When SrSiN2 in #122 (lattice parameters set to SrGeN2 values) is calculated with G0W0+BSE, the refractive index at 589 nm with excitons is 2.324.